Computed values

Y2ZnPtO6 [P21/c] by r²SCAN -> ∂Eg/∂p 14.5 meV/GPa, computed band gap volume deformation potential -2.65 eV, computed direct-gap volume deformation potential aV -2.88 eV, bulk modulus 183 GPa
K2Ti2O5 (potassium dititanate) [C2/m] by r²SCAN -> ∂Eg/∂p 2.3 meV/GPa, computed band gap volume deformation potential -0.14 eV, computed direct-gap volume deformation potential aV -0.16 eV, bulk modulus 62.7 GPa